Computed values

Crystal; Symmetry; Case; Theory; Remark; E_form [eV]
HfPd6Zn5; Cmmm; neutral Zn-on-Pd antisite (next to 2 Hf, 4 Pd and 6 Zn), 36-atom cell, from the pure elements; r2SCAN meta-GGA; -; 1.5
HfNiGe; F-43m; neutral Ni vacancy, 24-atom cell, from the pure elements; PET-OMat-S (machine-learned potential); -; 1.7
Ti2TaRu6Al3; P-3m1; neutral Ti vacancy, 36-atom cell, from the pure elements; DFT (PBEsol); -; 5.1
LiLa2FeO6; R-3; neutral Fe vacancy, 40-atom cell, from the pure elements; DFT (PBEsol); not the ground state; 10.6
InAl3P4; R3m; neutral antisite In on the P sublattice (site 1 of 4), 32-atom cell, from the pure elements; PET-OMat-S (machine-learned potential); -; 2.8
SrAg3Ga9; P-1; neutral Ga vacancy (site 4 of 5), 26-atom cell, from the pure elements; DFT-LDA; doubtful: it includes the strain energy of another functional's geometry; 0.2
SnPtSe4; P-3m1; neutral antisite Pt on the Se sublattice (next to 3 Sn), 24-atom cell, from the pure elements; r2SCAN+rVV10; doubtful: it includes the strain energy of another functional's geometry; 1.0
Mg3RhCu2; P-3m1; neutral O interstitial, 36-atom cell, from the pure elements; DFT (PBEsol); -; -3.0
Ba5Sr2Ca5; C2/m; neutral Ca vacancy (site 3 of 3), 36-atom cell, from the pure elements; DFT (PBEsol); -; 0.9
Ti4Al5; I4/mmm; neutral antisite Ti on the Al sublattice (next to 8 Al and 4 Ti), 27-atom cell, Al-rich; DFT (PBEsol); -; 1.7
SnPt3S8; -; neutral S vacancy (site 2 of 4) in a sheet, 36-atom cell, from the pure elements; r2SCAN meta-GGA; -; 2.1
Ta2Nb5; I4/mmm; neutral Nb vacancy (site 1 of 3), 35-atom cell, Nb-rich; r2SCAN+SOC; -; 3.0
FrCu3S2; P-3m1; neutral Cu interstitial, 36-atom cell, from the pure elements; r2SCAN+D3(BJ)-ATM; doubtful: it includes the strain energy of another functional's geometry; 2.3
Ta4NbW11; P-4m2; neutral Ta vacancy (next to 8 W), 32-atom cell, from the pure elements; SevenNet-l3i5 (machine-learned potential); -; 3.1
Ca2Pd3Ag; R-3m; neutral Pd vacancy, 24-atom cell, from the pure elements; vdW-DF3-opt2; doubtful: it includes the strain energy of another functional's geometry; 1.9
HfZrTi2N4; R-3m; neutral antisite Zr on the Ti sublattice, 32-atom cell, from the pure elements; r2SCAN meta-GGA; -; 0.2
ScPtIn2; C2/m; neutral O interstitial, 32-atom cell, from the pure elements; WC; doubtful: it includes the strain energy of another functional's geometry; -2.4
MgHg2Zn2S5; R3m; neutral O interstitial, 30-atom cell, from the pure elements; SevenNet-l3i5+D3(BJ) (machine-learned potential); -; -0.5
MgPb3S2Se2; Pmm2; neutral Se vacancy (site 1 of 2), 32-atom cell, from the pure elements; DFT-LDA; doubtful: it includes the strain energy of another functional's geometry; 2.6
CsRbY2Se4; P-6m2; neutral antisite Rb on the Cs sublattice, 32-atom cell, from the pure elements; DFT-LDA; doubtful: it includes the strain energy of another functional's geometry; 0.2
LaPdCd; P31m; neutral Cd vacancy, 27-atom cell, from the pure elements; HSE06 hybrid DFT; doubtful: it includes the strain energy of another functional's geometry; 1.5
Hf6CuGa2; P-62m; neutral Ga-on-Hf antisite (14-fold site), 27-atom cell, from the pure elements; r2SCAN+SOC; -; -0.2
CaPdAu; C2/m; neutral antisite Au on the Ca sublattice, 36-atom cell, from the pure elements; r2SCAN+D3(BJ); doubtful: it includes the strain energy of another functional's geometry; 1.0
CsNa5Bi2; P3m1; neutral antisite Na on the Bi sublattice (11-fold site), 32-atom cell, from the pure elements; r2SCAN meta-GGA; doubtful: it includes the strain energy of another functional's geometry; 2.8